Computed values

Q: What does HSE give for a (100) slab of tetragonal Cs5HBr4 in I4/mmm (10.1 Å film)?
A: The surface energy γ is 0.15 J m⁻².

Task: estimate the r²SCAN result for a substitutional Mn impurity at the Mo site (Mn_Mo) (site 4 of 4) in hexagonal RuMo3N4 in P-6m2 (5.56% Mn) (remark: doubtful).
Answer: net spin magnetisation per cell 11.44 μB

Q: What does HSE give for a substitutional Co impurity at the Pt site (Co_Pt) in orthorhombic Zn3Pt in Pmmn (1 in 8)?
A: The substitutional energy is 2.59 eV.

Q: What does HSE give for a (110) slab of tetragonal NiCo2Fe in P4mm (7.0 Å film)?
A: The computed energy band gap is 0.00 eV.

Q: What does optB88-vdW give for the (100) surface of LaNiRuGe2 in I-4m2 (12.2 Å film)?
A: The workfunction is 3.59 eV.

Q: What does r²SCAN give for a (101) slab of tetragonal Bi2Fe in I4/mcm (6.5 Å film)?
A: The density of states N(E) averaged over approximately E_F ± 0.2 eV is 0.531 states/eV per atom, the spin polarisation of the electronic states near the Fermi level is -26.42 % and the maximum atom-resolved spin moment is 2.942 μB.

Task: estimate the HSE result for Ni2CuAl4 in R-3m.
Answer: density of states N(E) averaged over approximately E_F ± 0.2 eV 0.269 states/eV per atom

Q: What does r2SCAN+rVV10 give for a substitutional O impurity at the N site (O_N) in hexagonal BiInTi4N2 in P-6m2 (1 in 8)?
A: The density of states N(E) averaged over approximately E_F ± 0.4 eV is 0.602 states/eV per atom.

Task: estimate the PET-OMAD-S (machine-learned potential) result for a (010) slab of orthorhombic Ga2In3As3Sb2 in Imm2 (6.5 Å film).
Answer: surface energy γ 0.52 J m⁻²

Task: estimate the r²SCAN result for a substitutional vanadium impurity at the Al site in zinc-blende aluminum phosphide in F-43m (1 in 27).
Answer: net spin magnetisation per cell 2 μB and maximum atom-resolved spin moment 1.804 μB

Task: estimate the r²SCAN result for a neutral Ge-on-Si antisite (site 1 of 4) in Si8C7Ge in Amm2 (32-atom cell).
Answer: mean outward relaxation of the nearest neighbours around the defect 0.066 angstrom and largest atomic shift in the host crystal 0.074 angstrom

Task: estimate the HSE result for a nanosheet of Sn3S2Se4.
Answer: EA 5.02 eV

Task: estimate the N12 result for As substituting for Ge (site 2 of 4) in Sn3Ge4 in R-3m (1 in 24).
Answer: density of states N(E) averaged over approximately E_F ± 0.4 eV 0.133 states/eV per atom

Q: What does HSE give for orthorhombic Ni3Cu2Ti in Imm2?
A: The longitudinal wave speed c_L in a polycrystal is 5.711 km s⁻¹, the speed of sound (shear waves, polycrystal) is 2.895 km s⁻¹ and the Debye characteristic temperature from elastic data is 423.1 K.

Q: What does r²SCAN give for monoclinic CuP4 in P21/c?
A: The E_f is -0.05 eV per atom.

Q: What does GGA-PBEsol give for a neutral Pb antisite on the Se site (Pb_Se) (site 6 of 6) in trigonal Sn2Pb3MgSe6 in P3m1 (36-atom cell, from the pure elements) (remark: doubtful)?
A: The defect formation enthalpy ΔH_f is 3.09 eV.

Q: What does HSE give for a (100) slab of tetragonal Ni4Ta3 in I4/mmm (6.3 Å film) (remark: doubtful: it includes the strain energy of another functional's geometry)?
A: The surface energy γ is 3.13 J m⁻².

Task: estimate the r²SCAN result for a neutral H interstitial in rock-salt SrS in Fm-3m (32-atom cell, S-rich).
Answer: defect formation enthalpy ΔH_f 2.00 eV

Task: estimate the GGA-PBEsol result for the (110) surface of MnFeCoPd in P4mm (5.8 Å film).
Answer: average nearest-neighbor distance 2.421 angstrom, distance between the top and bottom atomic planes of the slab 4.170 angstrom and shortest nearest-neighbor distance 2.280 angstrom

Task: estimate the HSE06+D3(BJ) result for trigonal V2WNbS8 in P3m1.
Answer: density of states N(E) averaged over approximately E_F ± 0.4 eV 0.111 states/eV per atom, spin polarisation of the electronic states near the Fermi level -38.97 % and maximum atom-resolved spin moment 1.048 μB

Task: estimate the HSE06+D3(BJ) result for Pd2GeO6 in C2/m.
Answer: computed energy band gap 2.86 eV

Task: estimate the HSE result for cubic IrRaNaH6 in F-43m.
Answer: computed direct band gap 4.559 eV

Task: estimate the rev-vdW-DF2 result for trigonal Pd2Se3S in P-3m1 (remark: doubtful: it includes the strain energy of another functional's geometry).
Answer: enthalpy of mixing ΔH_mix from the P-3m1 end members PdSe2 and PdS2 2.600 meV/atom

Q: What does optB86b-vdW give for a neutral vacant Ge site (Va_Ge) in tetragonal GaZn2LaGe in P4/nmm (40-atom cell)?
A: The density of states N(E) averaged over approximately E_F ± 0.4 eV is 0.293 states/eV per atom.